First-principles data

LiLuNiGe (No. 216), magnesium substituting for lithium (Mg_Li), 1 in every 8 substituted; SOGGA (remark: doubtful); net spin magnetic moment per cell 0.340 Bohr magnetons; maximum site-projected spin moment 0.027 Bohr magnetons
NaLiMnS2 (P1), neutral Li vacancy, 30-atom cell; mBEEF (remark: doubtful); net spin magnetic moment per cell 0.403 Bohr magnetons; maximum site-projected spin moment 4.328 Bohr magnetons
RbVP2S7 (No. 5), neutral interstitial phosphorus (P_i), 33-atom host supercell; r2SCAN+D3(BJ)-ATM; net spin magnetic moment per cell 5 Bohr magnetons; maximum site-projected spin moment 1.781 Bohr magnetons
ilmenite-type NiTiO3, phosphorus substituting for titanium (P_Ti), 1 in every 8 substituted; DFT (PBEsol) (remark: not the ground state); net spin magnetic moment per cell 15 Bohr magnetons; maximum site-projected spin moment 1.458 Bohr magnetons
AgInSnTe4 (I-4), Nb substituting for Sn, 1 in 5; r2SCAN meta-GGA; net spin magnetic moment per cell 1 Bohr magnetons; maximum site-projected spin moment 0.746 Bohr magnetons
Cr2TiO4 (No. 70), neutral chromium monovacancy (V_Cr), 28-atom host supercell; r2SCAN+rVV10 (remark: doubtful: it relaxed to a cell whose proportions differ from the given one's by over 8%); net spin magnetic moment per cell 2 Bohr magnetons; maximum site-projected spin moment 3.118 Bohr magnetons
Ni3Sn-type Ni3In, platinum substituting for nickel (Pt_Ni), 1 in every 18 substituted; r2SCAN+rVV10 (remark: doubtful); net spin magnetic moment per cell 4.9 Bohr magnetons
MgLa2GeO6 (No. 148), gadolinium substituting for lanthanum (Gd_La), 1 in every 6 substituted; SOGGA11-X; net spin magnetic moment per cell 7 Bohr magnetons; maximum site-projected spin moment 6.892 Bohr magnetons
Sn3PtS3Se5 (P3m1), Bi substituting for Pt, 1 in 4; rVV10 (remark: doubtful: the moment doesn't fit the electron count, so bands are partly filled on this k-mesh); net spin magnetic moment per cell 0.555 Bohr magnetons; maximum site-projected spin moment 0.062 Bohr magnetons
Zn2TiO4 (P4322), Mn substituting for Zn (4-fold site), 1 in 8; DFT (PBEsol); net spin magnetic moment per cell 5 Bohr magnetons; maximum site-projected spin moment 3.938 Bohr magnetons
YInV2O8 (No. 119), tin substituting for vanadium (Sn_V) (site 2 of 2), 1 in every 6 substituted; DFT (PBEsol) (remark: doubtful: the moment doesn't fit the electron count, so bands are partly filled on this k-mesh); net spin magnetic moment per cell 0.788 Bohr magnetons; maximum site-projected spin moment 0.098 Bohr magnetons
rhombohedral perovskite LaGaO3, tellurium substituting for gallium (Te_Ga), 1 in every 6 substituted; DFT (PBEsol); net spin magnetic moment per cell 0.921 Bohr magnetons; maximum site-projected spin moment 0.262 Bohr magnetons
Li4CuCl5 (R3m), neutral Li vacancy (site 1 of 4), 40-atom cell; DFT (PBEsol) (remark: doubtful: the moment doesn't fit the electron count, so bands are partly filled on this k-mesh); net spin magnetic moment per cell 0.556 Bohr magnetons; maximum site-projected spin moment 0.113 Bohr magnetons
CdZnSSe (R3m), neutral Zn vacancy (site 2 of 4), 48-atom cell; DFT (PBEsol) (remark: doubtful: the moment doesn't fit the electron count, so bands are partly filled on this k-mesh); net spin magnetic moment per cell 0.750 Bohr magnetons; maximum site-projected spin moment 0.188 Bohr magnetons
Al4PAs3 (No. 115), germanium substituting for phosphorus (Ge_P), 1 in every 4 substituted; HSE06 hybrid DFT (remark: doubtful); net spin magnetic moment per cell 1 Bohr magnetons
Si2N2O (No. 36), manganese substituting for silicon (Mn_Si), 1 in every 16 substituted; DFT (PBEsol); net spin magnetic moment per cell 3 Bohr magnetons; maximum site-projected spin moment 2.296 Bohr magnetons
Zn3S2Se (P31m), Sb substituting for Zn (next to 4 S), 16.7% Sb; PBEsol+D3(BJ) (remark: doubtful: the cells may be in different spin or electronic states, so their differences needn't come from the stated change); net spin magnetic moment per cell 0.497 Bohr magnetons; maximum site-projected spin moment 0.308 Bohr magnetons
wurtzite ZnTe, iron substituting for zinc (Fe_Zn), x_Fe = 25%; DFT-LDA (remark: doubtful: the moment doesn't fit the electron count, so bands are partly filled on this k-mesh); net spin magnetic moment per cell 3.528 Bohr magnetons; maximum site-projected spin moment 2.796 Bohr magnetons
Cs2SnSb2 (No. 15), selenium substituting for antimony (Se_Sb), 1 in every 12 substituted; DFT (PBEsol); net spin magnetic moment per cell 1 Bohr magnetons; maximum site-projected spin moment 0.072 Bohr magnetons
LiTl2SbCl6 (No. 12), germanium substituting for antimony (Ge_Sb), 1 in every 4 substituted; r2SCAN meta-GGA; net spin magnetic moment per cell 1 Bohr magnetons; maximum site-projected spin moment 0.284 Bohr magnetons
In4Sn3O12 (No. 1), mercury substituting for indium (Hg_In) (site 3 of 4), 1 in every 8 substituted; r2SCAN meta-GGA; net spin magnetic moment per cell 1 Bohr magnetons; maximum site-projected spin moment 0.236 Bohr magnetons
SrCrF4 (No. 140), sulfur substituting for fluorine (S_F), 1 in every 16 substituted; TASK; net spin magnetic moment per cell 15 Bohr magnetons; maximum site-projected spin moment 3.860 Bohr magnetons
Gd2Ti2O7 (No. 227), scandium substituting for titanium (Sc_Ti), 1 in every 8 substituted; r2SCAN meta-GGA; net spin magnetic moment per cell 55 Bohr magnetons; maximum site-projected spin moment 6.744 Bohr magnetons
NaAlP2S6 (Fdd2), Br substituting for S (site 2 of 3), 1 in 24; r2SCAN+D4; net spin magnetic moment per cell 1 Bohr magnetons; maximum site-projected spin moment 0.227 Bohr magnetons
Al10Ge2O19 (No. 36), nitrogen substituting for oxygen (N_O) (site 15 of 15), 1 in every 38 substituted; DFT-LDA; net spin magnetic moment per cell 1 Bohr magnetons; maximum site-projected spin moment 0.517 Bohr magnetons
LiSr2SiO4F (No. 11), platinum substituting for lithium (Pt_Li), 1 in every 4 substituted; DFT (PBEsol); net spin magnetic moment per cell 1 Bohr magnetons; maximum site-projected spin moment 0.494 Bohr magnetons
YLu2ScO6 (R3), neutral Lu vacancy (site 2 of 2), 30-atom cell; r2SCAN+D3(BJ)-ATM; net spin magnetic moment per cell 3 Bohr magnetons; maximum site-projected spin moment 0.522 Bohr magnetons
cristobalite SiO2 (No. 92), platinum substituting for silicon (Pt_Si), 1 in every 8 substituted; PBEsol+SOC (remark: doubtful: the moment doesn't fit the electron count, so bands are partly filled on this k-mesh); net spin magnetic moment per cell 1.054 Bohr magnetons; maximum site-projected spin moment 0.472 Bohr magnetons; highest atom-resolved orbital moment m_L in absolute value 0.231 Bohr magnetons
Sr2GeO4 (No. 14), platinum substituting for germanium (Pt_Ge), 1 in every 4 substituted; r2SCAN meta-GGA; net spin magnetic moment per cell 2 Bohr magnetons; maximum site-projected spin moment 0.749 Bohr magnetons
Ta3WO6 (No. 146), vanadium substituting for tantalum (site 3 of 3), 1 in every 12 substituted; r2SCAN meta-GGA (remark: doubtful); net spin magnetic moment per cell 0.741 Bohr magnetons; maximum site-projected spin moment 2.102 Bohr magnetons
Zr3GeO8 (I-42m), Fe substituting for Ge, 1 in 4; GAM; net spin magnetic moment per cell 4 Bohr magnetons; maximum site-projected spin moment 3.331 Bohr magnetons
Cs4CdNi3F12 (No. 166), iron substituting for nickel (Fe_Ni) (site 1 of 2), 1 in every 6 substituted; DFT (PBEsol); net spin magnetic moment per cell 14 Bohr magnetons; maximum site-projected spin moment 3.694 Bohr magnetons